First-principles data

formula	symmetry	theory	remark	result
Sc7V9O24	P1	DFT-HSE06	-	calculated band gap 2.53 eV
monoclinic Y6P3SeS2	C2/m, no. 12	DFT-r2SCAN	-	formation energy -2.11 eV/atom
Tl2RuBr2F4	P-1	DFT-r2SCAN	-	mean electron effective mass 13.00 m_e
monoclinic Zn3(AsO4)2	P2_1/c, no. 14	DFT-r2SCAN	-	nearest neighbours (As–O) 1.67 Å; nearest neighbours (Zn–O) 1.95 Å
monoclinic KLuSiS4	P2_1, no. 4	DFT-r2SCAN	-	nearest neighbours (Si–S) 2.10 Å; nearest neighbours (Lu–S) 2.72 Å; nearest neighbours (K–S) 3.19 Å
orthorhombic Pt2InGa3	Pmc2_1, no. 26	DFT-r2SCAN	-	states at the Fermi level 0.33 per eV per atom
orthorhombic La5Ge2Bi2	Cmce, no. 64	r2SCAN+rVV10	-	electrons per atom (filled shells, La 5d) 2.0; electrons per atom (filled shells, La 4f) 0.1; band centre from the Fermi level (filled shells, La 4f) -1.51 eV; electrons per atom (filled shells, Ge 4s) 1.4; band centre from the Fermi level (filled shells, Ge 4s) -7.90 eV; electrons per atom (filled shells, Ge 4p) 2.9
TaCoGa	P-62m	DFT-r2SCAN	-	formation energy -0.30 eV/atom
hexagonal TaRhP	P-62m, no. 189	DFT-r2SCAN	-	absorption of a small sphere in water (400 to 700 nm) 12 μm²/μm³; absorption of a small sphere in water (700 to 1350 nm) 4.2 μm²/μm³
Y2MnAl3	P63/mmc	DFT-r2SCAN	-	reflectance (450 nm) 52 %; reflectance (550 nm) 55 %; reflectance (633 nm) 55 %; reflectance (650 nm) 55 %
rhombohedral Sc4CuAgGa2	R-3m, no. 166	DFT-r2SCAN	-	permittivity at 633 nm (ε1) 2.3; permittivity at 633 nm (ε2) 15
orthorhombic CuN4S4Cl2	Pnma, no. 62	r2SCAN+rVV10	-	electron density of states mass 16 m_e; effective density of conduction states at 300 K 1.6e+21 per cm³; distance to the next conduction band of its spin 0.00 eV; hole mass 26 m_e; hole density of states mass 9.3 m_e; effective density of valence states at 300 K 7.1e+20 per cm³
orthorhombic Ca6AuIn5	Cmmm, no. 65	DFT-r2SCAN	metallic, and in good metals electrons carry most of the heat	bulk over shear modulus 1.99; longitudinal sound speed 3.62 km/s; transverse sound speed 1.99 km/s; mean sound speed 2.22 km/s; Debye temperature 219 K; minimum lattice thermal conductivity 0.46 W/(m K)
MoNi4Rh	C2/m	DFT-r2SCAN	-	nearest neighbours (Mo–Ni) 2.53 Å; nearest neighbours (Ni–Rh) 2.53 Å
tetragonal ZrPdPtAu	I-4m2, no. 119	DFT-r2SCAN	-	states at the Fermi level per eV per atom of its element (Zr 4d) 0.58; states at the Fermi level per eV per atom of its element (Pd 4d) 0.086; states at the Fermi level per eV per atom of its element (Pt 5d) 0.10; states at the Fermi level per eV per atom of its element (Au 5d) 0.070
tetragonal VMo4Ir5	P4/mmm, no. 123	DFT-r2SCAN	-	reflectance (450 nm) 63 %; reflectance (550 nm) 62 %; reflectance (633 nm) 61 %; reflectance (650 nm) 61 %